According to PBEsol, orthorhombic PtCdSi (space group Pnma) has an atomic volume of 17 Å3/atom.